Y2Rh3Au [R-3m, no. 166] | r2SCAN | ε2^inter(0.5 eV) 64 | ε2^inter(0.75 eV) 58 | ε2^inter(1 eV) 46 | ε2^inter(1.25 eV) 38 | ε2^inter(1.5 eV) 30 | ε2^inter(2 eV) 27
Ti2ZnGa3 [Cmmm] | r2SCAN | ε2^inter(0.5 eV) 30 | ε2^inter(0.75 eV) 24 | ε2^inter(1 eV) 25 | ε2^inter(1.25 eV) 27 | ε2^inter(1.5 eV) 21 | ε2^inter(2 eV) 20
Zr2Pd3 [I4/mmm, no. 139] | r2SCAN | ε2^inter(3 eV) 13 | ε2^inter(5 eV) 13
Ca3GaP [Pnma] | r2SCAN+rVV10 | ε2^inter(3 eV) 6.3 | ε2^inter(5 eV) 5.5